First-principles data

r2SCAN molecular dynamics run on initially bare Mo(110), then modified (added Cl: 7.2 per nm²), recoil ejection of MoCl2 from the surface, kick along the outward normal to the group MoCl2 as a whole with ligands that it shared with its neighbours, which has 10 Mo-Mo and 4 Cl-Mo bonds to the surface and whose Mo lies 1.90 Å below the highest atom, 0.84 nm² cell at 0 K, one trajectory after a recoil of 9.827 eV finished: magnetic moment summed over the atomic spheres of the MoCl2 at 16.03 fs = 0.00 μ_B, magnetic moment summed over the atomic spheres of the MoCl2 at 32.97 fs = 0.00 μ_B, magnetic moment summed over the atomic spheres of the MoCl2 at 54.46 fs = 2.63 μ_B, magnetic moment summed over the atomic spheres of the MoCl2 at 79.67 fs = 2.64 μ_B, magnetic moment summed over the atomic spheres of the MoCl2 at 105.93 fs = 3.06 μ_B, magnetic moment summed over the atomic spheres of the MoCl2 at 146.12 fs = 3.20 μ_B